Simulation summary

Crystal & Space group & Theory & ΔHf [eV per atom] \\
\hline
ZrRuFeAl & F-43m & TM & -0.45 \\
Zr₃Si₅C₈ & No. 156 & PBEsol & -0.02 \\